DFT results

r2SCAN+rVV10 run on C32H30N4O10 in P-1 finished: N 2p orbital occupancy per atom = 3.6, centre of gravity of the occupied N 2p states with respect to the top of the valence band = -3.73 eV
r²SCAN run on tetragonal Ga₃Ir₄Mg in P4/mmm, tetragonal finished: Ir 5d orbital occupancy per atom = 8.2, E_F-referenced center of mass of the occupied Ir 5d partial DOS = -3.15 eV, Ga 4s orbital occupancy per atom = 1.0, E_F-referenced center of mass of the occupied Ga 4s partial DOS = -8.31 eV, Ga 4p orbital occupancy per atom = 2.3, E_F-referenced center of mass of the occupied Ga 4p partial DOS = -4.94 eV
r2SCAN+rVV10 run on orthorhombic Cu₂HgSe₂SnTe₂ in Fmm2, orthorhombic finished: Cu 3d orbital occupancy per atom = 9.8, E_F-referenced center of mass of the occupied Cu 3d partial DOS = -2.25 eV, Hg 5d orbital occupancy per atom = 10, E_F-referenced center of mass of the occupied Hg 5d partial DOS = -7.35 eV, Sn 5s orbital occupancy per atom = 1.4, E_F-referenced center of mass of the occupied Sn 5s partial DOS = -8.35 eV
r²SCAN run on rhombohedral FeNi₂Y in R3̄m, rhombohedral finished: Y 4d orbital occupancy per atom = 2.3, E_F-referenced center of mass of the occupied Y 4d partial DOS = -2.62 eV, Fe 3d orbital occupancy per atom = 6.6, E_F-referenced center of mass of the occupied Fe 3d partial DOS = -3.25 eV, Ni 3d orbital occupancy per atom = 8.8, E_F-referenced center of mass of the occupied Ni 3d partial DOS = -2.30 eV
r2SCAN+rVV10 run on triclinic C₁₅H₅BBr₂Cl₄F₂N₂O in P1̄, triclinic finished: C 2p orbital occupancy per atom = 2.6, centre of gravity of the occupied C 2p states with respect to the top of the valence band = -5.15 eV, H 1s orbital occupancy per atom = 0.7, centre of gravity of the occupied H 1s states with respect to the top of the valence band = -5.53 eV, B 2p orbital occupancy per atom = 1.0, centre of gravity of the occupied B 2p states with respect to the top of the valence band = -7.12 eV
r²SCAN run on hexagonal Al₅Ba₃InSr₂ in P6̄m2, hexagonal finished: Ba 5p orbital occupancy per atom = 5.9, E_F-referenced center of mass of the occupied Ba 5p partial DOS = -13.75 eV, In 5s orbital occupancy per atom = 1.7, E_F-referenced center of mass of the occupied In 5s partial DOS = -4.79 eV, In 5p orbital occupancy per atom = 3.2, E_F-referenced center of mass of the occupied In 5p partial DOS = -0.68 eV
r2SCAN+U run on BaPuO4(OH)·H2O in P-1 finished: O 2p orbital occupancy per atom = 4.7, centre of gravity of the occupied O 2p states with respect to the top of the valence band = -2.28 eV, H 1s orbital occupancy per atom = 0.3, centre of gravity of the occupied H 1s states with respect to the top of the valence band = -6.31 eV
r²SCAN run on cubic O₆PuRb₂Sr in Fm3̄m, cubic finished: O 2p orbital occupancy per atom = 4.7, centre of gravity of the occupied O 2p states with respect to the top of the valence band = -1.66 eV
r²SCAN run on tetragonal Al₄EuNiSi₂ in P4/mmm, tetragonal finished: Eu 5d orbital occupancy per atom = 1.9, E_F-referenced center of mass of the occupied Eu 5d partial DOS = -4.02 eV, Eu 4f orbital occupancy per atom = 6.8, E_F-referenced center of mass of the occupied Eu 4f partial DOS = -0.74 eV, Ni 3d orbital occupancy per atom = 8.9, E_F-referenced center of mass of the occupied Ni 3d partial DOS = -2.98 eV
r²SCAN run on cubic CoGaSn in F4̄3m, cubic finished: Sn 5s orbital occupancy per atom = 1.3, E_F-referenced center of mass of the occupied Sn 5s partial DOS = -7.75 eV, Sn 5p orbital occupancy per atom = 2.5, E_F-referenced center of mass of the occupied Sn 5p partial DOS = -3.68 eV
r²SCAN run on Ti4Bi2P in I4/mcm finished: P 3p orbital occupancy per atom = 3.6, E_F-referenced center of mass of the occupied P 3p partial DOS = -5.05 eV
r2SCAN+U run on triclinic FeMn₃O₂₄P₆Sn₂ in P1, triclinic finished: Mn 3d orbital occupancy per atom = 5.1, centre of gravity of the occupied Mn 3d states with respect to the top of the valence band = -2.72 eV, Fe 3d orbital occupancy per atom = 5.6, centre of gravity of the occupied Fe 3d states with respect to the top of the valence band = -7.05 eV, Sn 5s orbital occupancy per atom = 0.7, centre of gravity of the occupied Sn 5s states with respect to the top of the valence band = -9.54 eV
r2SCAN+rVV10 run on Cs2TeI2Br4 in I4/mmm finished: Cs 5p orbital occupancy per atom = 6.0, centre of gravity of the occupied Cs 5p states with respect to the top of the valence band = -7.38 eV, Te 5s orbital occupancy per atom = 2.0, centre of gravity of the occupied Te 5s states with respect to the top of the valence band = -11.20 eV, Te 5p orbital occupancy per atom = 3.0, I 5p orbital occupancy per atom = 5.4
r²SCAN run on CaPt2GaAl in I-4m2 finished: Pt 5d orbital occupancy per atom = 9.1, E_F-referenced center of mass of the occupied Pt 5d partial DOS = -3.79 eV, Ga 4s orbital occupancy per atom = 1.2, E_F-referenced center of mass of the occupied Ga 4s partial DOS = -7.06 eV, Ga 4p orbital occupancy per atom = 2.3, E_F-referenced center of mass of the occupied Ga 4p partial DOS = -4.04 eV
r2SCAN+rVV10 run on monoclinic Ce₂NaSe₆Tl₃ in C2/m, monoclinic finished: Se 4p orbital occupancy per atom = 4.5, centre of gravity of the occupied Se 4p states with respect to the top of the valence band = -1.79 eV
r²SCAN run on monoclinic CS₂Y₃ in C2/m, monoclinic finished: Y 4d orbital occupancy per atom = 2.0, C 2p orbital occupancy per atom = 3.4, E_F-referenced center of mass of the occupied C 2p partial DOS = -2.30 eV, S 3p orbital occupancy per atom = 4.7, E_F-referenced center of mass of the occupied S 3p partial DOS = -5.04 eV
r²SCAN run on hexagonal IrMg₃Pd₂Sn₃ in P6̄2m, hexagonal finished: Ir 5d orbital occupancy per atom = 8.5, E_F-referenced center of mass of the occupied Ir 5d partial DOS = -2.59 eV, Pd 4d orbital occupancy per atom = 9.5, E_F-referenced center of mass of the occupied Pd 4d partial DOS = -3.45 eV, Sn 5s orbital occupancy per atom = 1.6, E_F-referenced center of mass of the occupied Sn 5s partial DOS = -7.63 eV
r2SCAN+rVV10 run on rhombohedral Cl₂CsCu in R3̄m, rhombohedral finished: Cs 5p orbital occupancy per atom = 6.0, centre of gravity of the occupied Cs 5p states with respect to the top of the valence band = -7.37 eV, Cu 3d orbital occupancy per atom = 9.7, centre of gravity of the occupied Cu 3d states with respect to the top of the valence band = -0.39 eV, Cl 3p orbital occupancy per atom = 5.7, centre of gravity of the occupied Cl 3p states with respect to the top of the valence band = -2.82 eV
r2SCAN+rVV10 run on triclinic C₁₂H₁₄N₂NiO₈ in P1̄, triclinic finished: C 2p orbital occupancy per atom = 2.5, centre of gravity of the occupied C 2p states with respect to the top of the valence band = -5.56 eV, O 2p orbital occupancy per atom = 4.9, centre of gravity of the occupied O 2p states with respect to the top of the valence band = -4.15 eV
r²SCAN run on orthorhombic Au₈InMg₂ in Immm, orthorhombic finished: Au 5d orbital occupancy per atom = 9.8, E_F-referenced center of mass of the occupied Au 5d partial DOS = -4.60 eV, In 5s orbital occupancy per atom = 1.3, E_F-referenced center of mass of the occupied In 5s partial DOS = -6.50 eV, In 5p orbital occupancy per atom = 2.7, E_F-referenced center of mass of the occupied In 5p partial DOS = -3.98 eV
r2SCAN+rVV10 run on rhombohedral GeS in R3m, rhombohedral finished: Ge 4s orbital occupancy per atom = 1.9, centre of gravity of the occupied Ge 4s states with respect to the top of the valence band = -7.15 eV, Ge 4p orbital occupancy per atom = 1.9, S 3p orbital occupancy per atom = 4.4, centre of gravity of the occupied S 3p states with respect to the top of the valence band = -4.15 eV
r²SCAN run on tetragonal BiCd₂NaO₄ in I4̄m2, tetragonal finished: Bi 6s orbital occupancy per atom = 1.8, centre of gravity of the occupied Bi 6s states with respect to the top of the valence band = -9.61 eV, Bi 6p orbital occupancy per atom = 1.4, centre of gravity of the occupied Bi 6p states with respect to the top of the valence band = -4.86 eV, Cd 4d orbital occupancy per atom = 9.9, centre of gravity of the occupied Cd 4d states with respect to the top of the valence band = -8.18 eV
r²SCAN run on rhombohedral BiLi₃S₃ in R3̄, rhombohedral finished: Bi 6s orbital occupancy per atom = 1.9, centre of gravity of the occupied Bi 6s states with respect to the top of the valence band = -9.65 eV, Bi 6p orbital occupancy per atom = 2.1, S 3p orbital occupancy per atom = 5.1, centre of gravity of the occupied S 3p states with respect to the top of the valence band = -1.81 eV
r²SCAN run on monoclinic C₂CsEuO₆ in C2/c, monoclinic finished: Cs 5p orbital occupancy per atom = 5.9, centre of gravity of the occupied Cs 5p states with respect to the top of the valence band = -6.41 eV, Eu 5d orbital occupancy per atom = 1.1, centre of gravity of the occupied Eu 5d states with respect to the top of the valence band = -4.32 eV, Eu 4f orbital occupancy per atom = 6.2, centre of gravity of the occupied Eu 4f states with respect to the top of the valence band = -0.98 eV
r²SCAN run on scheelite-type AgO₄Re finished: Ag 4d orbital occupancy per atom = 9.9, centre of gravity of the occupied Ag 4d states with respect to the top of the valence band = -0.79 eV, Re 5d orbital occupancy per atom = 3.9, centre of gravity of the occupied Re 5d states with respect to the top of the valence band = -5.46 eV, O 2p orbital occupancy per atom = 4.7, centre of gravity of the occupied O 2p states with respect to the top of the valence band = -3.38 eV
r²SCAN run on monoclinic La₂O₁₁Te₄ in C2/c, monoclinic finished: La 5d orbital occupancy per atom = 1.1, centre of gravity of the occupied La 5d states with respect to the top of the valence band = -3.05 eV, La 4f orbital occupancy per atom = 0.2, centre of gravity of the occupied La 4f states with respect to the top of the valence band = -2.02 eV, Te 5s orbital occupancy per atom = 1.3, centre of gravity of the occupied Te 5s states with respect to the top of the valence band = -8.00 eV
r2SCAN+U run on rhombohedral Fe₃O₂₄P₆V in R3, rhombohedral finished: O 2p orbital occupancy per atom = 4.9, E_F-referenced center of mass of the occupied O 2p partial DOS = -2.93 eV
r²SCAN run on Ca6CrN5 in P63/mcm finished: Cr 3d orbital occupancy per atom = 4.7, centre of gravity of the occupied Cr 3d states with respect to the top of the valence band = -2.92 eV, N 2p orbital occupancy per atom = 4.7, centre of gravity of the occupied N 2p states with respect to the top of the valence band = -2.74 eV
r²SCAN run on monoclinic GeNi₂Rh in P2₁, monoclinic finished: Ge 4p orbital occupancy per atom = 3.0, E_F-referenced center of mass of the occupied Ge 4p partial DOS = -4.74 eV
r²SCAN run on tetragonal BaF₁₁Pd₂ in I4/mcm, tetragonal finished: Ba 5p orbital occupancy per atom = 5.9, E_F-referenced center of mass of the occupied Ba 5p partial DOS = -9.30 eV, Pd 4d orbital occupancy per atom = 7.4, E_F-referenced center of mass of the occupied Pd 4d partial DOS = -3.85 eV, F 2p orbital occupancy per atom = 5.5, E_F-referenced center of mass of the occupied F 2p partial DOS = -2.42 eV
r2SCAN+rVV10 run on Ba2PdBi5 in I4mm finished: Bi 6p orbital occupancy per atom = 3.6, E_F-referenced center of mass of the occupied Bi 6p partial DOS = -2.34 eV
r²SCAN run on tetragonal InRh₄SnZn₂ in P4/mmm, tetragonal finished: In 5p orbital occupancy per atom = 2.3, E_F-referenced center of mass of the occupied In 5p partial DOS = -4.01 eV, Sn 5s orbital occupancy per atom = 1.3, E_F-referenced center of mass of the occupied Sn 5s partial DOS = -8.83 eV, Sn 5p orbital occupancy per atom = 2.7, E_F-referenced center of mass of the occupied Sn 5p partial DOS = -4.53 eV